DFT results

When Bi4Se2S (C2/m, no. 12) is calculated with LDA, the density of states within about 0.4 eV of the Fermi level is 0.164 states/eV per atom.
When a substitutional zinc impurity at the cobalt site (site 3 of 3) in Co3NiSi4 (P4/mmm, no. 123) (1 in 12) is calculated with PBEsol, the density of states within about 0.4 eV of the Fermi level is 0.671 states/eV per atom, the net spin moment of the cell is 0.000 μB and the largest spin moment on one atom is 0.000 μB.
When substitutional bismuth in V (vanadium) (Im-3m, no. 229) (1 in 32) is calculated with MS-B86bl, the density of states within about 0.4 eV of the Fermi level is 1.450 states/eV per atom.
We ran PBEsol on the neutral oxygen vacancy (5-fold site) in Ba2CuTeO6 (I4/mmm, no. 139) (30-atom cell) and found that its density of states within about 0.4 eV of the Fermi level is 0.179 states/eV per atom, its spin polarisation near the Fermi level is -28.47 %, its net spin moment of the cell is 1.438 μB and its largest spin moment on one atom is 0.423 μB.
When the neutral tantalum vacancy (site 1 of 2) in ZrTa3C4 (I4/mmm, no. 139) (40-atom cell) is calculated with OFR2, the density of states within about 0.4 eV of the Fermi level is 0.263 states/eV per atom.
We ran PBEsol on a neutral Hf vacancy in HfZnGa2 (P4/mmm) (32-atom cell) and found that its density of states within about 0.4 eV of the Fermi level is 0.300 states/eV per atom.
When a substitutional silver impurity at the copper site (8-fold site) in YCu3Ga2 (Cmmm, no. 65) (1 in 18) is calculated with OFR2, the density of states within about 0.4 eV of the Fermi level is 0.370 states/eV per atom.
We ran vdW-DF on the neutral molybdenum vacancy (next to 2 S and 4 Se) in Mo3ReS6Se2 (Pmm2, no. 25) (24-atom cell) and found that its density of states within about 0.4 eV of the Fermi level is 0.583 states/eV per atom.
We ran r²SCAN on a substitutional lithium impurity at the palladium site in PdAl2 (Pnma, no. 62) (1 in 8) and found that its density of states within about 0.4 eV of the Fermi level is 0.231 states/eV per atom.
We ran MS-B86bl on neutral antisite zirconium on the scandium sublattice in Sc2ZrAl5 (I4/mmm, no. 139) (32-atom cell) and found that its density of states within about 0.4 eV of the Fermi level is 0.475 states/eV per atom.
We ran rev-vdW-DF2 on B substituting for C (next to 4 Nb and 1 Ta) in TaNbC2 (P-3m1) (1 in 16) (remark: doubtful) and found that its density of states within about 0.4 eV of the Fermi level is 0.384 states/eV per atom.
We ran r²SCAN on Sc5PAs4 (Immm, no. 71) and found that its density of states within about 0.4 eV of the Fermi level is 0.117 states/eV per atom.
We ran vdW-DF3-opt2 on Nb6TeS (Pm-3, no. 200) and found that its density of states within about 0.4 eV of the Fermi level is 0.575 states/eV per atom and its highest zone-centre vibration of the computed cell is 276.7 cm⁻¹.
When Ru3CoNi2Al6 (Amm2) is calculated with HSE06 (remark: doubtful), the density of states within about 0.4 eV of the Fermi level is 0.248 states/eV per atom.
We ran PBEsol on a substitutional sulfur impurity at the oxygen site (4-fold site) in perovskite YTiO3 (Pnma, no. 62) (1 in 24) (remark: doubtful: the moment doesn't fit the electron count, so bands are partly filled on this k-mesh) and found that its density of states within about 0.4 eV of the Fermi level is 0.424 states/eV per atom, its spin polarisation near the Fermi level is 58.75 %, its net spin moment of the cell is 7.763 μB and its largest spin moment on one atom is 0.663 μB.
When a substitutional arsenic impurity at the tantalum site in L12 TaCo3 (Pm-3m, no. 221) (1 in 8) is calculated with PBEsol, the density of states within about 0.4 eV of the Fermi level is 1.121 states/eV per atom.
When RuIrNi2Al4 (R-3m, no. 166) is calculated with AM05, the density of states within about 0.4 eV of the Fermi level is 0.473 states/eV per atom.
We ran r²SCAN on Al substituting for Si in V3Mo3Si2 (R32) (1 in 8) and found that its density of states within about 0.4 eV of the Fermi level is 0.511 states/eV per atom.
We ran AM05 on In substituting for Au (12-fold site) in MgAu5Al (P4/mmm) (1 in 20) (remark: doubtful) and found that its density of states within about 0.4 eV of the Fermi level is 0.270 states/eV per atom.
When SnGe4 (C2/m) is calculated with r2SCAN+rVV10 (remark: doubtful), the density of states within about 0.4 eV of the Fermi level is 0.122 states/eV per atom.
We ran vdW-DF3-opt2 on the neutral hydrogen vacancy in ScHCl (R-3m, no. 166) (24-atom cell) and found that its density of states within about 0.4 eV of the Fermi level is 0.148 states/eV per atom.
We ran PBEsol on a substitutional niobium impurity at the ruthenium site in LiAg3Ru2O6 (C2/m, no. 12) (1 in 6) (remark: doubtful: two programs disagree under PBEsol) and found that its density of states within about 0.4 eV of the Fermi level is 0.374 states/eV per atom, its net spin moment of the cell is 8.999 μB and its largest spin moment on one atom is 1.169 μB.
When Cr2Mn3Al (P4/mmm) is calculated with HSE12, the density of states within about 0.4 eV of the Fermi level is 0.206 states/eV per atom.
We ran PBEsol on Nb6RuIn (Pm-3, no. 200) and found that its density of states within about 0.4 eV of the Fermi level is 0.786 states/eV per atom.
We ran r2SCAN+D3(BJ)-ATM on Cu3In7 (Im-3m, no. 229) and found that its density of states within about 0.4 eV of the Fermi level is 0.367 states/eV per atom.
We ran r²SCAN on a substitutional chromium impurity at the titanium site (next to 10 Pd and 4 Ti) in Ti3Pd5 (P4/mmm, no. 123) (1 in 12) and found that its density of states within about 0.4 eV of the Fermi level is 0.707 states/eV per atom, its spin polarisation near the Fermi level is -4.14 % and its largest spin moment on one atom is 3.437 μB.
We ran PBEsol on a substitutional tin impurity at the indium site (6-fold site) in In3S4 (I41/amd, no. 141) (1 in 12) and found that its density of states within about 0.4 eV of the Fermi level is 0.259 states/eV per atom.
We ran PBEsol on the neutral rhodium vacancy in LaRhAl4Si2 (P4/mmm, no. 123) (32-atom cell) and found that its density of states within about 0.4 eV of the Fermi level is 0.389 states/eV per atom.
When Ti4C2SnPb (P2/m, no. 10) is calculated with LDA, the density of states within about 0.4 eV of the Fermi level is 0.603 states/eV per atom and the energy of mixing from Ti2CSn and Ti2CPb in the R-3m structure is 3.704 meV/atom.
When neutral antisite platinum on the palladium sublattice in PtPdSi (P4/nmm, no. 129) (24-atom cell) is calculated with MGGAC, the density of states within about 0.4 eV of the Fermi level is 0.196 states/eV per atom.
We ran HSE06 on a substitutional barium impurity at the lanthanum site in LaScGa2 (P4/mmm, no. 123) (1 in 8) and found that its density of states within about 0.4 eV of the Fermi level is 0.474 states/eV per atom.
We ran r²SCAN on neutral antisite zinc on the gallium sublattice in TiAuZnGa (Pmmm, no. 47) (32-atom cell) and found that its density of states within about 0.4 eV of the Fermi level is 0.588 states/eV per atom.